Calculated properties

DFT (PBEsol) run on zinc-blende GaN, +3% biaxial strain in the (110) plane finished: lowest Γ-point phonon frequency excluding acoustic modes (imaginary reported as negative) = 481.5 cm^-1, orientation-averaged phonon thermal conductivity at 300 K = 140.6 W/m·K, mean phonon thermal conductivity κph at 300 K, excluding phonon-isotope scattering = 184.5 W/m·K; vs lab value: unstrained GaN (hexagonal, P63mc): thermal conductivity = 210 W/(m K)
r2SCAN meta-GGA run on CuFeC5N6O in I4mm, #107, -2.4% biaxial strain in the (001) plane finished: V/N = 18.8 Å^3/atom